Computed values

## alpha-quartz GeO2 [P3121], vacancy of O next to a vacancy of O
PBE0 results
remark: v_O–v_O(+4) may not be converged; v_O–v_O(+2) may not be converged
(4+/2+) level relative to the valence band maximum: 2.67 eV

## kesterite-type copper magnesium tin selenide, Sb_Sn
HSE results
(+/0) level relative to the valence band maximum: 0.53 eV
donor ionization energy (+/0): 0.44 eV

## BaSiN2 [Cmce], N_i
r²SCAN with HSE06 band edges results
(2+/+) level relative to the valence band maximum: 0.16 eV
(2+/+) level's depth below the conduction band minimum: 3.96 eV
(+/0) level relative to the valence band maximum: 0.92 eV
donor ionization energy (+/0): 3.21 eV

## Zn3BeS4 [I-42m], Zn_i
r²SCAN with HSE06 band edges results
remark: further charges may be stable
(2+/0) level relative to the valence band maximum: 2.82 eV
(2+/0) level's depth below the conduction band minimum: 1.18 eV

## rhombohedral lanthanum aluminium oxide [R-3c], V_O-H_i associate
r²SCAN results
remark: the atom fills the vacancy
(3+/+) level relative to the valence band maximum: 0.97 eV

## SrNb2O6 [P21/c], interstitial O
r²SCAN with HSE06 band edges results
(4+/3+) level relative to the valence band maximum: 0.14 eV
(4+/3+) level's depth below the conduction band minimum: 4.39 eV
(2+/+) level relative to the valence band maximum: 1.16 eV
(2+/+) level's depth below the conduction band minimum: 3.38 eV

## o-hafnium(IV) oxide [Pca21], Co_i
r²SCAN with HSE06 band edges results
(3+/2+) level relative to the valence band maximum: 1.96 eV
(3+/2+) level's depth below the conduction band minimum: 4.12 eV
(2+/+) level relative to the valence band maximum: 2.58 eV
(2+/+) level's depth below the conduction band minimum: 3.50 eV
(+/0) level relative to the valence band maximum: 3.99 eV
donor ionization energy (+/0): 2.10 eV

## NaCl-type strontium monoxide, Fe_Sr
r²SCAN with HSE06 band edges results
(3+/2+) level relative to the valence band maximum: 0.15 eV

## hexagonal perovskite Ba5Ta4O15, vanadium substitutional on Ta, site 2c at 0 0 0.31
r²SCAN with HSE06 band edges results
(3+/2+) level relative to the valence band maximum: 0.83 eV

## BiInSe3 [R3m], V_Se, site 3a at 0 0 0.82
DD-RSH-CAM results
remark: further charges may be stable
(2+/0) level relative to the valence band maximum: 0.97 eV
(2+/0) level's depth below the conduction band minimum: 0.27 eV

## chalcopyrite Ga2SbAs, V_As
HSE results
(+/-) level relative to the valence band maximum: 0.41 eV
(+/-) level's depth below the conduction band minimum: 0.66 eV

## tetragonal arsenic anhydride, W_As, site 4a at 0.1 0.1 0
r²SCAN with HSE06 band edges results
remark: further charges may be stable
(+/0) level relative to the valence band maximum: 2.85 eV
donor ionization energy (+/0): 0.83 eV

## barium metaniobate (BaNb2O6) [Pbam], Nb_i
r²SCAN with HSE06 band edges results
remark: further charges may be stable
(5+/3+) level relative to the valence band maximum: 3.04 eV
(5+/3+) level's depth below the conduction band minimum: 1.04 eV
(3+/2+) level relative to the valence band maximum: 3.31 eV
(3+/2+) level's depth below the conduction band minimum: 0.77 eV
(2+/+) level relative to the valence band maximum: 3.65 eV
(2+/+) level's depth below the conduction band minimum: 0.43 eV

## Ba3(AsO4)2 [R-3m], Gd on Ba's site, site 3a at 0 0 0
r²SCAN with HSE06 band edges results
remark: 4f levels left out
(+/-) level relative to the valence band maximum: 4.34 eV

## beta-beryllium monoxide, Cu_i
r²SCAN with HSE06 band edges results
remark: further charges may be stable
(3+/2+) level relative to the valence band maximum: 0.33 eV

## non-crystalline O-Al (40 at.% Al, balance O), Bi replacing Al, average over sites
r²SCAN results
remark: the same calculation in HSE06 failed its lab check; a learned potential made the glass
(2+/+) level relative to the valence band maximum: -0.06 eV
(2+/0) level relative to the valence band maximum: 0.08 eV

## Na2PtSe2 [Cmc21], V_Se, site 4a at 0 0.05 0.26
HSE results
(+/0) level relative to the valence band maximum: 0.36 eV
donor ionization energy (+/0): 1.47 eV
acceptor ionization energy (0/-): 1.70 eV
(0/-) level's depth below the conduction band minimum: 0.13 eV
(-/2-) level relative to the valence band maximum: 1.70 eV
(-/2-) level's depth below the conduction band minimum: 0.13 eV

## GaAlN2 [Pmc21], interstitial Al
r²SCAN with HSE06 band edges results
(3+/+) level relative to the valence band maximum: 2.56 eV
(3+/+) level's depth below the conduction band minimum: 1.81 eV

## melt-quenched amorphous La18.18Si18.18O63.64, Ag_i, mean over sites
HSE results
remark: this method failed its lab check; a learned potential made the glass
acceptor ionization energy (0/-): 3.99 eV
(0/-) level's depth below the conduction band minimum: 1.84 eV
(+/-) level relative to the valence band maximum: 4.22 eV
(+/-) level's depth below the conduction band minimum: 1.61 eV

## zinc monoxide (ZnO) [P63mc], C_O, site 2b at 1/3 2/3 0.96
r²SCAN with HSE06 band edges results
(4+/3+) level relative to the valence band maximum: 0.79 eV
(4+/3+) level's depth below the conduction band minimum: 1.65 eV

## YAlF6 [Fm-3m], Ti on Al's site
r²SCAN with HSE06 band edges results
(+/0) level relative to the valence band maximum: 5.68 eV
donor ionization energy (+/0): 3.88 eV
acceptor ionization energy (0/-): 8.42 eV
(0/-) level's depth below the conduction band minimum: 1.14 eV

## dibismuth triselenide (Bi2Se3) [C2/m], Ni_Bi, site 4i at 0.02 0 0.29
HSE results
acceptor ionization energy (0/-): 0.10 eV
(0/-) level's depth below the conduction band minimum: 0.74 eV

## AgZn2GaO4 [I-42m], V_Ga
HSE results
acceptor ionization energy (0/-): 1.34 eV
(0/-) level's depth below the conduction band minimum: 0.30 eV

## cubic barium zirconium oxide, vanadium substitutional on Zr
r²SCAN with HSE06 band edges results
(+/0) level relative to the valence band maximum: 2.56 eV
donor ionization energy (+/0): 2.13 eV
acceptor ionization energy (0/-): 3.07 eV
(0/-) level's depth below the conduction band minimum: 1.62 eV
(-/2-) level relative to the valence band maximum: 3.91 eV
(-/2-) level's depth below the conduction band minimum: 0.78 eV